Calculated properties

Formula & Space group & Theory & Average distance from Ga to its 6 nearest neighbors [Å] \\
\hline
Y$_{2}$Sc$_{4}$AlGaN$_{8}$ & Cmmm & DFT-PBEsol & 2.264 \\
monoclinic AlGaO3 & C2/m & DFT-PBEsol & 2.001 \\
ScGa2Al3N6 & C2/m & DFT-PBE & 2.144 \\
Sc3InGa2N6 & Cm & DFT-PBEsol & 2.172 \\
Sc4In2AlGaN8 & Fmm2 & DFT-r2SCAN & 2.243 \\